Simulation summary

rev-vdW-DF2//r2SCAN+rVV10 gives the reaction [C5H7O2]* + Ru(chd)(CO)3 → [C5H7O2]Ru(chd)(CO)2* + CO (Ru(chd)(CO)3 = tricarbonyl(1,3-cyclohexadiene)ruthenium) at a full inhibitor layer of acetylacetone (enol) (bound by Hacac → C5H7O2* + ½ H2; 3.4 per nm²), less one molecule per cell, on clean TiN (100) facet (A = 1.78 nm² per cell) (remark: not checked against measurements; from a constrained structure, not a true saddle; its electronic state is in doubt) an ETS − EIS, with the adsorbed state as initial state (IS) of 2.64 eV.
r2SCAN+rVV10 predicts that the reaction C4H9S* + H2O → BuSH + OH* at a full inhibitor layer of butanethiol (bound by BuSH + OH* → C4H9S* + H2O; 2.7 per nm²) on amorphous TiO2 with 4.1 OH/nm² (A = 1.46 nm² per cell) (remark: this method missed its lab check on layers' densities and losses; one patch of a glass that a learned potential made) has an ETS − EIS, with the adsorbed state as initial state (IS) of 0.65 eV, a ΔETS (vs. separated reactants) of -0.23 eV, an E(adsorbed products) − E(separated reactants) of -0.80 eV, an E(separated products) − E(separated reactants) of 0.15 eV and an E_des of the gaseous product of 0.94 eV.
RPBE//r2SCAN+rVV10 gives the etch step (*O)3SiF + CH3F(g) → (*O)2SiF2 + *OCH3 (CH3F breaking the Si-O back bond) on amorphous SiO2 with a surface OH density of 4.1 nm⁻² (fourfold-coordinated Si, initially 1.58 Å from F and 1.60/1.61/1.63 Å from its O neighbors, 1.63 Å bond dissociates, 1.45 nm² simulation cell) (remark: r2SCAN+rVV10 missed its lab check on barriers; one patch of a glass that a learned potential made; one site of one small amorphous model; the reference surface relaxed to a lower form; the surface is metastable, as it has a lower form) an E(TS) − E(adsorbed reactants) of 2.64 eV, a transition state energy ETS referenced to the free reactants of 2.78 eV, a reverse barrier of 3.89 eV and an overall activation barrier ΔE‡ (largest uphill difference between any state and a subsequent one) of 2.78 eV.
r2SCAN+rVV10 gives the reaction O-H* + O-BCl2* → (O)2BCl* + HCl (later ligand exchange; following O-H* + BCl3 → O-BCl2* + HCl; the grafted B is bonded to one O and one OH of the surface) on amorphous InGaZnO4 with 6.9 OH per nm² (1.16 nm² cell) (remark: this method missed its lab check on barriers; a higher saddle may lie on the way; no saddle was found; one patch of a glass that a learned potential made) a forward barrier from the beginning of the reaction path of 1.51 eV.